1. Ruddlesden–Popper Li₂SrTa₂O₇ (#63): DFT (r2SCAN) ρ 6.78 g/cc, energy relative to competing phases -4 meV per atom, atomisation energy per atom 6.42 eV/atom
2. LiPt₃ (#221): DFT (r2SCAN) ρ 17.23 g/cc, energy relative to competing phases 15 meV per atom, atomisation energy per atom 5.09 eV/atom, total DOS at the Fermi energy 0.53 per eV per atom